First-principles data

According to revPBE, ScTlSe2 (space group R-3m, No. 166) (uniaxial [0001] strain of -1.2%) has a calculated bandgap of 0.4 eV.